{"formula": "gas-phase dissociation tBuNHNH2⁺ → NHtBu⁺ (rearranged) + NH2", "case": "parent molecule: tert-butylhydrazine", "xc": "ωB97M-V//ωB97X-D3(BJ)", "remark": "not checked against measurements", "dissociation energy at 0 K [eV]": 0.45}
{"formula": "the gas-phase dissociation NiClBr⁻ → NiCl + Br⁻", "xc": "ωB97M-V//ωB97X-D3(BJ)", "remark": "not checked against measurements; an electronic state is unsure", "dissociation energy at 0 K [eV]": 2.93}
{"formula": "gas-phase dissociation WO(OMe)⁻ → W(OMe) + O⁻", "xc": "ωB97M-V//ωB97X-D3(BJ)", "remark": "not checked against measurements; a ground state's spin is unsure", "dissociation energy at 0 K [eV]": 7.51}
{"formula": "the gas-phase dissociation Mo(PhEt)(CO)⁺ → Mo(PhEt)⁺ + CO", "case": "PhEt: ethylbenzene", "xc": "ωB97M-V//ωB97X-D3(BJ)", "remark": "not checked against measurements", "dissociation energy at 0 K [eV]": 1.48}
{"formula": "GaF2I⁺ → GaFI⁺ + F (gas phase)", "xc": "ωB97M-V//ωB97X-D3(BJ)", "remark": "not checked against measurements", "dissociation energy at 0 K [eV]": 2.87}
{"formula": "the gas-phase dissociation GaH2(OMe)⁻ → GaH(OMe)⁻ + H", "xc": "ωB97M-V//ωB97X-D3(BJ)", "remark": "not checked against measurements", "dissociation energy at 0 K [eV]": 2.03}
{"formula": "OsO2Cl2⁺ → OsO2Cl⁺ + Cl (gas phase)", "xc": "ωB97M-V//ωB97X-D3(BJ)", "remark": "not checked against measurements", "dissociation energy at 0 K [eV]": 2.55}
{"formula": "gas-phase reaction ScCl3(CO)⁻ → ScCl2(CO)⁻ + Cl", "xc": "ωB97M-V//ωB97X-D3(BJ)", "remark": "not checked against measurements; a ground state's spin is unsure", "dissociation energy at 0 K [eV]": 5.36}
{"formula": "gas-phase dissociation TeMe(CF3)⁺ → TeMe⁺ + CF3", "xc": "ωB97M-V//ωB97X-D3(BJ)", "remark": "not checked against measurements", "dissociation energy at 0 K [eV]": 2.01}
{"formula": "the gas-phase dissociation SiH2ClI⁻ → SiH2Cl + I⁻", "xc": "ωB97M-V//ωB97X-D3(BJ)", "remark": "not checked against measurements", "dissociation energy at 0 K [eV]": 0.97}
{"formula": "gas-phase reaction SiH2Cl2⁻ → SiHCl2⁻ + H", "xc": "ωB97M-V//ωB97X-D3(BJ)", "remark": "not checked against measurements", "dissociation energy at 0 K [eV]": 1.73}
{"formula": "the gas-phase dissociation InMe2Ph⁻ → InMe2⁻ + Ph", "xc": "ωB97M-V//ωB97X-D3(BJ)", "remark": "not checked against measurements", "dissociation energy at 0 K [eV]": 2.44}
{"formula": "unimolecular decomposition of the isolated, weakly bound As(OH)3⁻ complex to As(OH)2⁻ and OH", "xc": "ωB97M-V//ωB97X-D3(BJ)", "remark": "not checked against measurements", "dissociation energy at 0 K [eV]": 3.42}
{"formula": "gas-phase dissociation C6F14⁺ → n-C4F9⁺ + C2F5", "case": "parent molecule: perfluorohexane", "xc": "ωB97M-V//ωB97X-D3(BJ)", "remark": "not checked against measurements", "dissociation energy at 0 K [eV]": 0.88}
{"formula": "gas-phase dissociation HfCp2(OMe)⁻ → HfCp2 + OCH3⁻", "xc": "ωB97M-V//ωB97X-D3(BJ)", "remark": "not checked against measurements; a ground state's spin is unsure; more diffuse functions might bind the anion more; the ion is at best metastable", "dissociation energy at 0 K [eV]": 3.56}
{"formula": "unimolecular decomposition of OsO⁻ to Os and O⁻ in vacuum", "xc": "ωB97M-V//ωB97X-D3(BJ)", "remark": "not checked against measurements", "dissociation energy at 0 K [eV]": 5.34}